DFT results

- Li2CaAg2As2 in R-3m, (10-11) surface, 11.2 Å film: HISS theoretical electronic band gap 0.87 eV
- BaRh2Sb(10-10) surface in R-3m, no. 166, thickness t = 6.5 Å: HSE theoretical electronic band gap 0.00 eV
- Mo6C2AsP in Amm2, no. 38: GGA-PBEsol theoretical electronic band gap 0.00 eV
- TiCo2NiSi2 in P21/m, (010) surface, 3.6 Å film: r²SCAN theoretical electronic band gap 0.00 eV
- NbP2 in C2/m: GGA-PBEsol theoretical electronic band gap 0.00 eV
- Ba2SrZr2PbO9 in P-3m1, no. 164: DD-r2SCANH theoretical electronic band gap 5.33 eV
- Hf2CoSn(100) surface in P21/m, no. 11, thickness t = 10.9 Å: r²SCAN theoretical electronic band gap 0.00 eV
- Ta2CSeS in P2/m, no. 10: HSE06+D3(BJ) theoretical electronic band gap 0.00 eV